Computed values

Calculations on one H substituting for O in amorphous In-Sn-Zn oxide (In:Sn:Zn = 1:1:1) (n = 12 electron-trap sites, E_F = E_CBM) with DFT (r2SCAN) (remark: a learned potential made the glass; not checked against measurements) yield a site fraction with stable q = +1 of 100 %. Calculations on a free-standing 1.09 nm thick (112) film of NbP (I41md) (non-symmetric slab, 10 layers of atoms, niobium-terminated upper face decorated with ordered hydrogen adatoms at an areal density of 3.4 nm⁻²) with PBEsol + non-self-consistent spin-orbit coupling on rescaled r2SCAN geometries (remark: functionals differ widely on its moments) yield a density of states at the Fermi energy per conductor atom of 0.468 states/(eV atom). Calculations on adsorbed cyclo[CH(SiH)CHCHCHCH] on TiSi2(131) in the C54 structure with Si/Ti termination (lattice axes ordered a < b < c) with RPBE//rev-vdW-DF2 (remark: the same calculation in rev-vdW-DF2 missed its lab check; some starts fell apart, so it may be short-lived) yield a ΔE_f (vs. SiH4(g), CH4(g), H2(g)) of 5.68 eV. With DFT-PBEsol, we obtain for a single Pd adatom at a close-packed step of Pt(100) a relative energy of the lower-edge step site (terrace = 0) of -0.154 eV.